Relaxed structures from a DFT study of these cases:
- an In vacancy with added H near the interface of amorphous HfO2 on amorphous In2O3
- an In vacancy near the interface of amorphous HfO2 on amorphous In2O3

They can include metastable forms and reference structures, such as a clean host or a free molecule. Learned potentials proposed many of the starting structures, and made any amorphous part.

A periodic cell (HHf40In51O158, charge -2), relaxed in HSE06:
250
Lattice="11 0 0 0 11 0 0 0 26.2338" pbc="T T T"
O 10.884 9.52 0.048
Hf 7.712 8.178 0.227
Hf 5.539 5.547 0.333
O 9.511 7.191 0.296
O 5.814 9.505 0.266
O 0.011 4.575 0.4
In 9.839 0.259 0.605
O 1.071 0.854 0.58
In 1.794 5.728 0.584
O 3.868 6.519 0.588
O 7.741 0.887 0.737
O 2.723 3.705 0.994
O 2.798 9.689 1.121
In 5.739 0.385 1.384
In 0.774 2.926 1.432
In 4.348 8.352 1.479
O 3.785 1.306 1.598
O 6.501 7.221 1.674
O 8.665 9.353 1.692
O 9.925 1.972 1.89
In 10.707 8.33 1.933
In 7.963 2.866 2.033
O 5.582 4.66 2.107
O 1.469 7.216 2.125
In 2.138 0.149 2.455
O 6.118 2.064 2.619
In 4.2 3.12 2.669
O 1.008 4.71 2.885
O 8.302 4.717 3.006
O 0.253 10.128 3.101
O 5.683 10.191 3.165
O 1.37 1.932 3.29
In 7.494 9.163 3.348
In 6.592 5.92 3.444
O 4.239 7.603 3.441
In 10.189 5.307 3.648
O 9.996 7.398 3.739
In 2.394 6.46 3.803
In 10.304 1.411 3.911
O 8.273 1.987 4.062
O 3.487 4.569 4.153
In 6.348 0.95 4.508
O 7.193 7.561 4.524
O 2.718 10.514 4.473
O 4.306 2.083 4.572
In 1.596 3.598 4.646
O 10.45 3.388 4.75
O 7.95 10.439 4.886
In 4.294 9.053 4.974
In 0.87 9.568 5.074
O 6.435 5.005 5.392
O 2.306 8.005 5.356
In 8.323 3.522 5.518
O 1.233 5.56 5.549
O 10.739 0.409 5.654
O 9.25 5.417 5.709
In 8.976 7.44 5.67
In 4.822 3.719 5.777
In 3.227 0.885 6.042
O 5.137 10.824 6.002
O 6.677 2.382 6.151
O 1.818 2.502 6.394
O 10.401 8.806 6.432
In 9.049 10.474 6.597
O 4.777 8.004 6.748
In 10.767 4.793 7.048
In 2.605 6.622 6.984
O 4.197 5.2 7.166
In 6.037 6.287 7.154
O 9.637 2.936 7.345
O 7.657 7.756 7.276
O 4.241 2.32 7.394
In 0.384 1.448 7.501
O 1.946 10.815 7.467
In 5.99 1.218 7.716
O 7.474 10.697 7.958
O 1.623 4.892 8.083
In 5.937 9.147 8.194
O 10.139 6.33 8.336
O 10.209 10.922 8.343
In 2.99 3.476 8.533
O 7.342 4.945 8.544
O 1.707 7.541 8.564
In 0.366 9.075 8.585
O 4.731 10.809 8.841
In 8.309 6.915 9.128
O 5.97 7.289 9.184
O 1.599 1.977 9.302
In 8.717 3.252 9.281
In 2.722 0.135 9.48
O 6.617 2.185 9.49
O 10.555 4.065 9.743
In 0.755 5.867 9.712
O 9.58 8.707 9.71
In 8.679 10.626 9.912
O 4.093 4.085 10.129
In 6.085 4.322 10.125
O 1.451 9.785 10.335
O 6.707 9.705 10.364
O 9.314 1.556 10.518
In 5.708 0.542 10.699
In 0.468 2.71 11.015
O 3.758 0.896 11.168
O 7.874 4.003 11.203
O 7.967 7.072 11.205
In 5.757 7.772 11.257
O 1.689 4.634 11.418
O 0.476 7 11.386
O 3.608 7.331 11.357
O 5.786 5.672 11.754
In 9.715 8.083 11.796
In 3.667 5.301 11.903
In 1.942 8.483 11.907
O 8.929 10.081 12.115
In 8.329 2.299 12.339
O 6.776 0.877 12.376
O 10.259 3.463 12.602
H 9.677 10.453 12.612
O 1.259 1.678 12.708
In 7.755 5.525 12.742
In 3.295 1.973 12.856
In 0.258 5.309 12.917
O 4.309 3.678 13.143
O 5.832 8.689 13.178
O 0.108 8.939 13.191
O 9.545 6.549 13.347
In 7.268 10.159 13.506
O 3.055 9.067 13.554
O 7.093 3.43 13.929
O 9.232 1.426 13.989
O 4.056 6.069 14.205
O 1.327 4.055 14.342
Hf 0.094 2.417 14.378
O 3.77 0.9 14.529
O 0.966 6.584 14.46
O 6.876 5.926 14.558
In 2.135 10.431 14.746
Hf 5.416 4.365 14.772
Hf 4.476 8.087 14.777
Hf 10.513 7.975 14.881
O 8.676 9.106 14.932
O 6.899 0.381 15.19
O 9.628 3.653 15.165
O 0.74 0.737 15.383
Hf 2.395 5.528 15.438
Hf 8.002 2.354 15.491
O 1.046 8.892 15.772
O 3.502 3.889 15.94
O 6.074 8.23 15.914
O 3.776 9.784 16.092
Hf 4.919 0.665 16.178
O 5.971 2.67 16.249
O 9.486 6.428 16.257
O 3.219 7.232 16.299
Hf 7.333 6.804 16.42
O 9.072 1.062 16.647
O 5.722 5.361 16.59
Hf 8.159 10.227 16.606
O 0.494 2.802 16.741
Hf 10.126 4.545 16.874
O 8.225 3.673 17.207
O 1.411 5.17 17.231
O 10.131 9.884 17.225
Hf 0.05 0.8 17.405
Hf 2.248 8.63 17.381
O 6.187 10.667 17.437
O 3.622 1.315 17.57
Hf 2.528 3.188 17.624
O 8.002 8.436 17.716
Hf 6.34 4.109 17.95
O 1.584 10.503 17.923
O 0.626 7.627 18.203
O 7.321 5.892 18.314
O 4.385 3.635 18.496
O 1.481 1.759 18.908
O 10.515 4.522 18.88
Hf 9.91 8.688 18.856
O 8.324 10.509 18.9
O 10.071 1.581 19.113
O 3.22 9.12 19.201
Hf 6.482 9.766 19.161
Hf 2.9 0.239 19.359
Hf 1.088 5.915 19.367
O 3.043 6.364 19.524
O 5.807 7.955 19.486
O 2.089 4.003 19.56
O 4.954 10.907 19.872
O 8.999 7.277 19.984
Hf 0.19 3.009 20.105
O 6.156 4.449 20.116
Hf 7.102 6.451 20.224
O 10.425 9.958 20.323
Hf 8.912 0.656 20.471
Hf 4.087 3.753 20.472
Hf 3.965 7.704 20.506
O 7.19 1.857 20.638
O 0.45 7.497 20.689
O 3.633 1.81 20.78
O 7.09 10.298 21.136
O 0.266 4.992 21.214
O 1.916 10.806 21.195
O 9.562 2.552 21.372
O 8.392 5.208 21.351
Hf 5.599 0.861 21.547
O 5.412 6.661 21.527
Hf 7.417 3.557 21.847
Hf 0.807 9.168 21.764
Hf 9.854 6.601 21.866
O 1.077 2.543 21.985
O 3.175 4.757 21.966
O 7.763 7.659 22.081
O 2.746 8.124 22.051
O 5.346 2.91 22.174
O 9.279 0.175 22.42
O 9.986 8.575 22.691
O 4.244 10.996 22.737
Hf 2.453 1.133 22.798
Hf 8.005 9.604 22.918
Hf 1.297 4.502 23.002
O 6.431 4.832 23.238
O 0.65 6.524 23.224
Hf 10.219 1.841 23.277
Hf 6.417 6.853 23.385
O 8.188 2.814 23.531
O 6.767 0.36 23.581
Hf 4.408 4.435 23.611
O 6.126 8.882 23.679
O 0.803 0.637 23.774
O 2.99 2.858 23.829
O 1.131 9.076 23.854
O 10.749 3.697 24.005
O 9.242 6.308 23.952
O 4.515 6.478 24
Hf 2.586 7.35 24.011
O 2.477 5.263 24.501
Hf 5.005 10.356 24.549
Hf 10.462 7.904 24.713
O 8.573 9.063 24.84
O 3.121 0.478 24.878
O 3.499 8.966 24.899
O 9.377 1.177 25.032
Hf 7.442 1.793 25.105
In 9.419 4.755 25.337
O 6.854 6.614 25.431
O 4.958 3.944 25.519
O 5.477 1.182 25.608
O 1.271 7.397 25.633
Hf 1.792 10.118 25.579
In 3.551 2.277 25.88
O 7.873 3.612 26.203

A periodic cell (HHf40In51O158, charge +4, net moment 2 μB), relaxed in HSE06:
250
Lattice="11 0 0 0 11 0 0 0 26.2338" pbc="T T T"
O 10.864 9.464 0.048
Hf 7.703 8.116 0.233
Hf 5.532 5.483 0.327
O 9.503 7.155 0.328
O 5.803 9.456 0.29
O 10.975 4.511 0.495
In 1.822 5.594 0.535
In 9.783 0.181 0.581
O 1.089 0.765 0.551
O 3.84 6.428 0.612
O 7.733 0.833 0.714
O 2.713 3.613 0.976
In 0.779 2.758 1.244
O 2.709 9.567 1.176
In 5.773 0.326 1.401
In 4.337 8.29 1.406
O 3.829 1.239 1.605
O 6.468 7.168 1.652
O 8.622 9.335 1.712
O 9.936 1.896 1.843
In 10.638 8.387 1.924
In 7.999 2.833 2.004
O 5.608 4.588 2.09
O 1.485 7.267 2.13
In 2.17 0.142 2.447
O 6.179 2.012 2.622
In 4.253 3.041 2.681
O 8.349 4.702 2.949
O 1.161 5.126 2.872
O 0.258 10.189 3.106
O 1.428 2.028 3.197
O 5.691 10.206 3.284
In 6.64 5.877 3.38
O 4.243 7.607 3.415
In 7.486 9.159 3.397
In 10.199 5.367 3.544
O 10.053 7.46 3.734
In 10.388 1.431 3.859
In 2.509 6.488 3.894
O 8.361 1.996 4.079
O 3.569 4.477 4.165
In 6.455 0.969 4.526
O 7.223 7.502 4.505
O 2.753 10.575 4.484
O 4.463 1.981 4.636
O 10.54 3.478 4.601
In 1.645 3.655 4.603
In 4.293 9.079 4.911
O 7.935 10.409 4.989
In 0.891 9.622 5.051
O 6.501 4.933 5.326
O 2.331 8.076 5.384
In 8.424 3.566 5.483
O 1.415 5.588 5.617
In 9.037 7.516 5.644
O 10.802 0.518 5.663
O 9.327 5.484 5.658
In 4.871 3.681 5.797
In 3.292 0.906 6.072
O 6.801 2.376 6.184
O 5.186 10.669 6.232
O 1.934 2.597 6.373
O 10.44 8.907 6.445
In 9.114 10.598 6.633
O 4.747 7.879 6.706
In 6.165 6.279 6.94
In 10.871 4.994 7.016
In 2.741 6.708 7.061
O 4.306 5.175 7.221
O 7.62 7.838 7.17
O 9.757 3.148 7.405
In 0.466 1.63 7.485
O 4.301 2.294 7.476
O 2.036 10.925 7.51
In 6.126 1.314 7.788
In 5.906 9.315 7.835
O 7.597 10.779 8.147
O 1.66 5.031 8.19
O 10.327 0.101 8.325
O 10.157 6.474 8.308
In 3.069 3.618 8.515
In 0.488 9.238 8.495
O 7.293 5.237 8.566
O 1.796 7.667 8.633
In 8.335 7.178 9.083
O 4.965 10.943 9.108
O 1.611 2.175 9.338
In 8.804 3.506 9.328
In 2.825 0.371 9.445
O 6.315 8.074 9.404
O 6.745 2.417 9.472
In 0.74 6.095 9.744
O 9.702 8.847 9.652
In 8.965 10.858 9.927
O 10.514 4.389 10.016
In 6.116 4.494 10.123
O 4.151 4.044 10.21
O 1.556 9.982 10.226
O 9.494 1.796 10.603
In 5.644 1.096 10.748
In 0.476 2.924 11.087
O 3.712 7.276 11.146
O 3.69 1.05 11.249
O 8.05 6.999 11.213
O 7.855 4.088 11.251
In 5.787 7.76 11.323
O 1.683 4.858 11.515
O 0.489 7.312 11.504
In 2.223 8.582 11.525
O 8.401 9.977 11.733
O 5.81 5.728 11.822
In 9.584 8.265 11.754
In 3.693 5.324 11.942
O 6.776 1.063 12.366
In 8.39 2.434 12.39
O 10.158 3.772 12.823
In 7.803 5.576 12.818
O 1.219 2.077 12.888
In 3.255 2.098 12.936
In 0.205 5.603 12.868
O 0.636 9.999 12.939
O 4.411 3.701 13.144
O 5.736 8.795 13.109
O 2.994 9.002 13.408
O 10.601 9.374 13.404
In 7.203 10.251 13.4
O 9.573 6.804 13.501
O 9.286 1.633 14.08
O 7.182 3.506 14.07
O 3.973 6.097 14.178
O 3.665 0.925 14.54
Hf 0.015 2.74 14.511
O 1.047 4.621 14.494
O 6.798 6 14.599
In 2.155 10.463 14.599
Hf 4.374 8.109 14.671
H 10.636 0.104 14.75
Hf 5.399 4.353 14.797
O 8.413 9.109 14.837
O 1.008 7.217 14.907
O 6.871 0.395 15.175
O 0.405 0.491 15.189
Hf 10.041 8 15.283
O 1.07 8.542 15.504
Hf 7.935 2.276 15.585
Hf 2.446 5.55 15.609
O 9.583 3.679 15.702
O 3.48 3.862 15.862
O 5.912 8.382 15.853
O 3.608 9.789 16.008
Hf 4.86 0.655 16.202
O 5.831 2.649 16.179
O 9.153 6.528 16.346
O 3.281 7.276 16.335
O 0.9 2.463 16.493
Hf 6.999 6.887 16.458
O 9.116 0.883 16.613
Hf 8.016 10.177 16.593
O 5.589 5.375 16.681
O 9.988 9.363 16.89
Hf 0.063 0.864 17.428
Hf 9.283 4.726 17.363
O 1.75 5.101 17.427
Hf 2.279 8.607 17.436
O 7.931 3.228 17.505
O 6.15 10.714 17.483
O 3.612 1.184 17.62
Hf 2.508 3.146 17.654
O 7.722 8.411 17.726
O 1.435 10.423 17.795
Hf 6.154 4.019 18.004
O 0.653 7.545 18.135
O 7.535 5.642 18.243
O 4.331 3.45 18.547
O 10.581 4.462 18.785
O 8.431 10.389 18.811
O 1.455 1.702 18.914
Hf 9.914 8.622 18.859
O 10.046 1.584 19.061
Hf 6.515 9.667 19.15
O 3.162 9.071 19.174
Hf 2.899 0.186 19.402
Hf 1.178 5.849 19.387
O 5.791 7.842 19.407
O 3.1 6.309 19.611
O 2.087 3.905 19.654
O 8.985 7.219 19.896
O 4.923 10.718 19.936
O 6.067 4.467 20.084
Hf 0.199 2.952 20.161
Hf 7.092 6.395 20.249
O 10.467 9.909 20.262
Hf 8.908 0.595 20.443
Hf 4.049 3.663 20.534
O 7.18 1.782 20.62
O 0.428 7.439 20.647
Hf 3.994 7.689 20.554
O 3.625 1.693 20.782
O 7.165 10.213 21.064
O 0.246 4.909 21.195
O 1.902 10.733 21.195
O 8.4 5.117 21.271
O 9.565 2.464 21.358
O 5.43 6.667 21.539
Hf 5.614 0.759 21.564
Hf 7.418 3.479 21.844
Hf 0.81 9.093 21.773
Hf 9.861 6.519 21.861
O 1.073 2.463 22.001
O 3.173 4.703 22.003
O 7.782 7.543 22.039
O 5.341 2.835 22.149
O 2.731 8.071 22.066
O 9.299 0.095 22.377
O 9.985 8.496 22.672
O 4.231 10.909 22.741
Hf 2.46 1.051 22.824
Hf 8.028 9.532 22.901
Hf 1.298 4.429 23.024
O 6.429 4.775 23.188
O 0.654 6.442 23.201
Hf 10.224 1.753 23.278
Hf 6.431 6.792 23.41
O 6.757 0.299 23.506
O 8.2 2.757 23.51
Hf 4.42 4.363 23.626
O 6.143 8.819 23.654
O 0.805 0.544 23.788
O 3.002 2.782 23.83
O 9.25 6.225 23.947
O 1.121 8.983 23.874
O 10.775 3.602 24.048
O 4.527 6.4 24.024
Hf 2.584 7.278 24.031
O 2.471 5.186 24.528
Hf 5.006 10.283 24.54
Hf 10.452 7.826 24.721
O 8.567 8.98 24.823
O 3.131 0.396 24.891
O 3.5 8.883 24.943
O 9.355 1.085 25.001
Hf 7.432 1.741 25.086
In 9.428 4.674 25.34
O 6.867 6.545 25.436
O 4.987 3.863 25.518
O 5.492 1.094 25.586
Hf 1.781 10.053 25.575
O 1.25 7.286 25.652
In 3.599 2.2 25.87
O 7.885 3.537 26.18

A periodic cell (HHf40In51O158, charge +1, net moment 1 μB), relaxed in HSE06:
250
Lattice="11 0 0 0 11 0 0 0 26.2338" pbc="T T T"
O 10.862 9.493 0.019
Hf 7.708 8.11 0.218
O 9.514 7.131 0.254
O 5.785 9.432 0.301
O 0.007 4.557 0.437
Hf 5.619 5.47 0.351
In 1.822 5.677 0.531
O 3.916 6.422 0.519
In 9.825 0.232 0.614
O 1.049 0.84 0.573
O 7.735 0.861 0.743
O 2.727 3.666 0.992
O 2.737 9.693 1.089
In 5.738 0.325 1.407
In 0.782 2.895 1.42
In 4.206 8.284 1.354
O 3.798 1.272 1.612
O 6.59 7.065 1.627
O 8.662 9.306 1.67
O 9.926 1.954 1.901
In 10.746 8.296 1.879
In 7.96 2.817 2.046
O 5.601 4.574 2.126
O 1.532 7.204 2.058
In 2.128 0.145 2.442
O 6.138 1.995 2.651
In 4.223 3.049 2.708
O 1.051 4.735 2.937
O 8.315 4.638 3.08
O 0.244 10.124 3.07
O 5.682 10.183 3.25
O 1.391 1.938 3.291
O 4.223 7.55 3.337
In 7.494 9.15 3.325
In 6.599 5.863 3.436
In 10.199 5.291 3.637
O 10.069 7.394 3.719
In 2.386 6.413 3.776
In 10.333 1.412 3.915
O 8.298 1.939 4.109
O 3.532 4.473 4.191
O 7.203 7.524 4.464
O 2.722 10.518 4.479
In 6.398 0.907 4.558
O 4.406 1.966 4.656
In 1.606 3.589 4.676
O 10.466 3.383 4.779
In 4.261 9.002 4.847
O 7.944 10.364 4.936
In 0.853 9.543 5.01
O 2.287 7.997 5.304
O 6.456 4.947 5.404
In 8.352 3.54 5.502
O 1.313 5.556 5.604
In 8.996 7.486 5.598
O 10.798 0.438 5.671
O 9.282 5.457 5.715
In 4.846 3.655 5.817
In 3.265 0.834 6.084
O 5.148 10.614 6.144
O 6.74 2.342 6.217
O 1.912 2.534 6.434
O 10.421 8.84 6.441
O 4.688 7.827 6.633
In 9.093 10.528 6.6
In 2.66 6.672 7.005
In 10.803 4.925 7.067
In 6.073 6.24 7.119
O 4.225 5.124 7.239
O 7.627 7.778 7.15
O 9.717 3.059 7.446
In 0.428 1.562 7.523
O 4.268 2.241 7.497
O 1.999 10.872 7.553
In 6.079 1.282 7.849
In 5.856 9.239 7.789
O 7.527 10.702 8.024
O 1.622 4.999 8.175
O 10.252 0.039 8.33
O 10.142 6.425 8.394
In 3.029 3.577 8.515
In 0.46 9.23 8.536
O 7.287 5.065 8.596
O 1.753 7.641 8.617
O 4.91 10.795 9.009
In 8.29 7.08 9.053
O 6.096 7.677 9.159
O 1.62 2.115 9.368
In 8.777 3.395 9.353
In 2.846 0.329 9.475
O 6.729 2.236 9.589
O 9.643 8.846 9.723
In 0.752 6.024 9.782
In 8.789 10.782 9.887
O 10.537 4.264 9.953
O 4.085 4.066 10.206
In 6.081 4.338 10.18
O 1.496 9.996 10.292
O 9.419 1.667 10.623
In 5.834 0.585 10.83
O 7.157 9.932 10.985
In 0.488 2.88 11.12
O 3.845 0.89 11.238
O 7.99 7.051 11.156
O 3.755 7.356 11.175
In 5.86 7.849 11.22
O 7.873 4.071 11.262
O 1.677 4.888 11.513
O 0.532 7.299 11.513
In 2.222 8.59 11.546
O 5.81 5.753 11.743
In 9.639 8.125 11.727
In 3.705 5.379 11.933
In 8.369 2.41 12.4
O 6.775 1.073 12.57
O 9.323 9.898 12.748
O 1.304 1.933 12.818
In 3.362 2.056 12.835
O 10.232 3.696 12.783
In 7.742 5.59 12.791
In 0.255 5.571 12.992
O 4.414 3.726 13.12
O 5.715 8.751 13.146
O 9.517 6.748 13.407
O 2.896 9.087 13.416
In 7.243 10.165 13.404
O 10.387 9.571 13.678
O 9.264 1.641 14.08
O 7.208 3.593 14.091
O 3.923 6.115 14.142
O 1.213 4.348 14.41
O 3.708 0.977 14.533
Hf 0.058 2.638 14.476
O 6.715 6.085 14.519
In 2.173 10.53 14.647
H 10.771 10.935 14.59
O 0.834 6.842 14.741
Hf 4.354 8.122 14.654
Hf 5.381 4.394 14.788
O 0.403 0.509 15.09
O 8.201 8.815 15.068
O 6.905 0.357 15.205
Hf 10.161 8.051 15.21
Hf 7.952 2.288 15.56
Hf 2.377 5.564 15.552
O 1.037 8.862 15.566
O 9.659 3.656 15.683
O 3.515 3.916 15.891
O 5.762 8.337 15.972
O 3.646 9.835 16.005
Hf 4.887 0.669 16.19
O 5.845 2.658 16.158
O 9.226 6.534 16.315
O 3.195 7.29 16.282
Hf 7.092 6.987 16.352
O 0.94 2.404 16.477
O 9.121 0.912 16.614
O 5.665 5.42 16.63
Hf 8.03 10.187 16.616
O 10 9.436 16.899
Hf 9.321 4.755 17.303
Hf 0.047 0.863 17.419
O 1.691 5.097 17.384
Hf 2.223 8.642 17.355
O 7.947 3.269 17.459
O 6.156 10.736 17.506
O 3.634 1.208 17.62
Hf 2.523 3.17 17.62
O 7.748 8.434 17.787
O 1.445 10.479 17.832
Hf 6.174 4.067 17.953
O 0.629 7.566 18.11
O 7.564 5.684 18.205
O 4.344 3.498 18.523
O 10.568 4.48 18.783
Hf 9.892 8.643 18.826
O 8.424 10.436 18.824
O 1.456 1.734 18.918
O 10.05 1.604 19.063
O 3.132 9.089 19.136
Hf 6.513 9.698 19.159
Hf 1.166 5.87 19.348
Hf 2.886 0.205 19.371
O 5.784 7.879 19.395
O 2.089 3.934 19.63
O 3.096 6.313 19.573
O 9.007 7.222 19.894
O 6.089 4.492 20.05
O 4.905 10.726 19.95
Hf 0.205 2.978 20.144
Hf 7.1 6.418 20.186
O 10.459 9.929 20.242
Hf 8.908 0.631 20.449
Hf 4.055 3.703 20.504
Hf 3.981 7.713 20.494
O 7.178 1.817 20.623
O 0.442 7.457 20.62
O 3.637 1.732 20.764
O 7.157 10.265 21.072
O 0.245 4.936 21.178
O 1.893 10.78 21.194
O 8.383 5.155 21.271
O 9.562 2.499 21.359
O 5.427 6.673 21.48
Hf 5.598 0.8 21.551
Hf 0.809 9.121 21.726
Hf 7.406 3.518 21.843
Hf 9.86 6.548 21.832
O 1.067 2.496 21.997
O 3.16 4.721 21.979
O 7.764 7.6 22.007
O 2.737 8.116 22.019
O 5.335 2.878 22.135
O 9.306 0.129 22.383
O 9.982 8.527 22.634
O 4.231 10.961 22.747
Hf 2.453 1.096 22.819
Hf 8.022 9.564 22.895
Hf 1.291 4.467 23.01
O 6.415 4.812 23.181
O 0.665 6.49 23.164
Hf 10.21 1.802 23.29
Hf 6.401 6.835 23.351
O 6.757 0.337 23.529
O 8.177 2.782 23.515
Hf 4.402 4.412 23.617
O 6.13 8.863 23.635
O 0.805 0.613 23.822
O 2.986 2.83 23.824
O 1.115 9.051 23.819
O 9.262 6.258 23.903
O 4.492 6.462 23.917
O 10.742 3.662 24.014
Hf 2.577 7.33 23.982
O 2.47 5.234 24.503
Hf 5.001 10.318 24.544
Hf 10.455 7.869 24.677
O 8.566 8.999 24.799
O 3.131 0.461 24.878
O 3.482 8.937 24.904
O 9.348 1.13 25.022
Hf 7.428 1.776 25.109
In 9.428 4.753 25.357
O 6.849 6.574 25.375
O 4.996 3.887 25.497
Hf 1.75 10.132 25.534
O 5.49 1.113 25.615
O 1.253 7.349 25.594
In 3.572 2.252 25.885
O 7.862 3.602 26.21

A periodic cell (HHf40In51O158, charge -1, net moment 1 μB), relaxed in HSE06:
250
Lattice="11 0 0 0 11 0 0 0 26.2338" pbc="T T T"
O 10.917 9.518 0.046
Hf 7.738 8.182 0.236
O 5.849 9.523 0.234
Hf 5.475 5.618 0.295
O 9.535 7.201 0.297
O 0.018 4.575 0.383
In 9.87 0.265 0.606
O 1.093 0.872 0.564
O 3.811 6.588 0.592
O 7.775 0.871 0.716
In 1.756 5.759 0.735
O 2.735 3.728 0.987
O 2.819 9.731 1.116
In 5.766 0.418 1.356
In 0.789 2.93 1.406
In 4.368 8.4 1.514
O 3.813 1.339 1.576
O 6.449 7.28 1.653
O 8.684 9.361 1.699
O 9.938 1.987 1.878
In 7.988 2.908 2.014
In 10.716 8.398 1.969
O 5.565 4.726 2.068
O 1.483 7.316 2.192
In 2.158 0.192 2.453
O 6.14 2.113 2.578
In 4.213 3.174 2.647
O 1.014 4.79 2.851
O 8.305 4.788 2.933
O 0.25 10.212 3.125
O 5.694 10.248 3.14
O 1.388 1.988 3.279
In 6.593 5.967 3.417
In 7.501 9.236 3.36
O 4.233 7.681 3.487
In 10.176 5.353 3.619
O 10.005 7.443 3.749
In 10.311 1.455 3.905
In 2.401 6.556 3.877
O 8.282 2.066 4.057
O 3.488 4.636 4.142
In 6.356 1.03 4.495
O 7.203 7.608 4.497
O 2.72 10.593 4.476
O 4.331 2.16 4.555
In 1.602 3.669 4.626
O 10.462 3.449 4.718
O 7.947 10.51 4.902
In 4.288 9.136 5.01
In 0.875 9.677 5.121
O 6.439 5.074 5.383
O 2.297 8.102 5.429
In 8.352 3.571 5.55
O 1.272 5.627 5.575
O 10.707 0.49 5.679
O 9.265 5.471 5.701
In 8.98 7.498 5.657
In 4.819 3.805 5.768
In 3.231 0.985 6.033
O 5.138 10.911 5.986
O 6.697 2.446 6.157
O 1.812 2.602 6.402
O 10.393 8.879 6.449
In 9.018 10.535 6.638
O 4.762 8.09 6.786
In 10.8 4.9 7.046
In 6.04 6.365 7.134
In 2.616 6.727 7.063
O 4.194 5.283 7.175
O 7.666 7.807 7.255
O 4.244 2.417 7.383
O 9.683 3.048 7.387
O 1.93 10.922 7.437
In 0.365 1.534 7.512
In 5.989 1.291 7.715
O 7.46 10.758 8.018
O 1.61 5.007 8.156
In 5.916 9.216 8.239
O 10.157 6.41 8.347
O 10.187 0.002 8.375
In 2.97 3.562 8.522
O 7.362 4.972 8.575
In 0.298 9.127 8.579
O 1.71 7.646 8.66
O 4.689 10.915 8.811
In 8.307 6.965 9.121
O 5.997 7.301 9.152
O 1.555 2.095 9.332
In 8.72 3.347 9.319
In 2.684 0.259 9.441
O 6.601 2.242 9.504
O 9.541 8.741 9.696
In 0.714 5.974 9.793
O 10.501 4.217 9.9
In 8.689 10.683 10.008
In 6.061 4.362 10.132
O 4.06 4.105 10.162
O 1.395 9.921 10.31
O 6.561 9.719 10.357
O 9.341 1.676 10.562
In 5.669 0.607 10.683
In 0.405 2.817 11.107
O 3.709 0.883 11.189
O 7.957 7.082 11.21
In 5.78 7.808 11.22
O 7.822 4.039 11.268
O 3.657 7.362 11.277
O 1.647 4.803 11.503
O 0.447 7.198 11.486
In 2.058 8.555 11.68
O 5.762 5.718 11.762
In 9.621 8.212 11.849
In 3.66 5.342 11.928
O 8.819 10.103 12.047
O 6.705 0.983 12.384
In 8.314 2.342 12.374
O 1.243 1.81 12.776
In 3.292 2.009 12.84
O 10.21 3.603 12.771
In 7.724 5.577 12.761
In 0.221 5.463 13.013
O 4.358 3.681 13.129
O 5.722 8.741 13.154
O 9.482 6.666 13.423
O 10.904 9.164 13.425
H 10.448 10.017 13.363
In 7.237 10.182 13.375
O 2.881 9.055 13.505
O 9.221 1.569 14.058
O 7.14 3.479 14.076
O 3.947 6.08 14.167
O 1.284 4.175 14.375
O 3.74 0.919 14.516
Hf 0.073 2.512 14.487
O 6.749 5.989 14.55
O 0.823 6.701 14.675
Hf 4.373 8.1 14.651
In 2.109 10.51 14.688
Hf 5.361 4.335 14.786
O 8.416 8.977 14.875
Hf 10.255 7.956 15.13
O 6.905 0.349 15.171
O 0.528 0.586 15.249
Hf 7.965 2.251 15.548
Hf 2.342 5.53 15.502
O 9.643 3.627 15.624
O 1.037 8.861 15.799
O 3.53 3.888 15.907
O 5.86 8.293 15.92
O 3.672 9.802 16.051
Hf 4.896 0.63 16.172
O 5.864 2.628 16.206
O 9.237 6.497 16.293
O 3.172 7.279 16.253
Hf 7.102 6.879 16.377
Hf 8.098 10.147 16.539
O 9.15 0.872 16.623
O 0.863 2.552 16.617
O 5.67 5.375 16.664
O 10.074 9.349 16.866
Hf 0.13 0.837 17.349
Hf 9.384 4.704 17.268
O 1.735 5.127 17.388
O 8 3.243 17.464
Hf 2.351 8.617 17.46
O 6.217 10.692 17.457
O 3.644 1.19 17.601
Hf 2.549 3.182 17.62
O 7.795 8.405 17.725
O 1.493 10.428 17.931
Hf 6.219 4.016 17.962
O 7.609 5.647 18.211
O 0.708 7.568 18.193
O 4.394 3.452 18.549
O 10.605 4.485 18.793
Hf 9.955 8.633 18.821
O 8.494 10.385 18.806
O 10.111 1.579 19.048
O 1.528 1.717 18.95
Hf 6.574 9.686 19.12
O 3.255 9.088 19.226
Hf 2.942 0.213 19.386
Hf 1.21 5.863 19.365
O 5.85 7.867 19.441
O 2.139 3.942 19.633
O 3.147 6.338 19.579
O 9.072 7.204 19.883
O 5.003 10.796 19.895
Hf 0.255 2.96 20.12
O 6.142 4.478 20.064
Hf 7.163 6.401 20.193
O 10.5 9.897 20.271
Hf 8.978 0.608 20.416
Hf 4.108 3.678 20.514
O 7.244 1.804 20.606
Hf 4.049 7.676 20.572
O 0.51 7.441 20.695
O 3.665 1.722 20.806
O 7.211 10.246 21.051
O 0.299 4.935 21.188
O 1.952 10.748 21.215
O 9.618 2.49 21.338
O 8.438 5.151 21.29
Hf 5.668 0.785 21.54
O 5.502 6.641 21.546
Hf 7.467 3.498 21.827
Hf 0.86 9.11 21.773
Hf 9.912 6.551 21.854
O 1.119 2.486 21.988
O 3.232 4.735 21.967
O 7.835 7.599 21.996
O 5.404 2.861 22.129
O 2.792 8.059 22.094
O 9.353 0.126 22.364
O 10.03 8.531 22.673
O 4.291 10.94 22.725
Hf 2.518 1.085 22.807
Hf 8.069 9.565 22.881
Hf 1.343 4.466 23.005
O 6.49 4.782 23.212
O 0.639 6.457 23.24
Hf 10.274 1.784 23.26
Hf 6.549 6.798 23.402
O 6.816 0.311 23.505
O 8.245 2.76 23.488
Hf 4.459 4.423 23.616
O 6.184 8.833 23.624
O 0.86 0.585 23.793
O 3.04 2.834 23.812
O 9.201 6.28 23.917
O 1.162 9.017 23.872
O 10.787 3.65 23.988
O 4.629 6.443 24.074
Hf 2.637 7.311 24.072
O 2.55 5.24 24.45
Hf 5.059 10.309 24.539
Hf 10.486 7.87 24.725
O 8.595 9.022 24.809
O 3.18 0.465 24.866
O 3.533 8.952 24.909
O 9.414 1.107 24.993
Hf 7.491 1.763 25.087
In 9.449 4.723 25.3
O 4.986 3.945 25.527
O 6.912 6.589 25.456
O 5.528 1.168 25.553
O 1.276 7.323 25.645
Hf 1.817 10.136 25.563
In 3.585 2.283 25.87
O 7.943 3.547 26.153
